Simulation summary

Calculations on SnGe in P63mc (+2.4% biaxial strain in the (11-20) plane, other dimensions held) with B3PW91 yield a calculated E_gap of 0.3 eV. With PBE, we obtain for Ta6O in C2/m, #12 a calculated E_gap of 0.0 eV.